First-principles data

Within DFT-r2SCAN, ZrNi<sub>2</sub>Al<sub>5</sub> (space group I4/mmm) (r2SCAN structure) is found to have a ballistic conductance per unit area across the (001) plane of 0.300 ×10¹⁵ S/m², a ballistic conductance per unit area across the (100) plane of 0.514 ×10¹⁵ S/m², a ballistic conductance per unit area across the (110) plane of 0.521 ×10¹⁵ S/m², a ballistic conductance per unit area across the (101) plane of 0.501 ×10¹⁵ S/m² and a ballistic conductance per unit area across the (111) plane of 0.513 ×10¹⁵ S/m². B2 PdIn was studied in TASK (remark: not checked against measurements), where its ballistic conductance per unit area across the (001) plane equals 0.836 ×10¹⁵ S/m², its ballistic conductance per unit area across the (110) plane equals 0.820 ×10¹⁵ S/m², its ballistic conductance per unit area across the (111) plane equals 0.852 ×10¹⁵ S/m² and its ⟨G/A⟩ in the ballistic limit, averaged over all plane normals equals 0.832 ×10¹⁵ S/m². Within LAK, LaAuCd (space group P-62m) (r2SCAN structure) is found to have a ballistic conductance per unit area across the (0001) plane of 0.564 ×10¹⁵ S/m², a ballistic conductance per unit area across the (10-10) plane of 0.407 ×10¹⁵ S/m², a ballistic conductance per unit area across the (11-20) plane of 0.405 ×10¹⁵ S/m² and a ballistic conductance per unit area across the (10-11) plane of 0.546 ×10¹⁵ S/m². Ba<sub>2</sub>Nb<sub>5</sub>O<sub>9</sub> (space group P4/mmm) (r2SCAN structure) was studied in DFT-HSE06, where its ballistic conductance per unit area across the (001) plane equals 0.0534 ×10¹⁵ S/m², its ballistic conductance per unit area across the (100) plane equals 0.297 ×10¹⁵ S/m², its ballistic conductance per unit area across the (110) plane equals 0.273 ×10¹⁵ S/m², its ballistic conductance per unit area across the (101) plane equals 0.281 ×10¹⁵ S/m² and its ballistic conductance per unit area across the (111) plane equals 0.266 ×10¹⁵ S/m².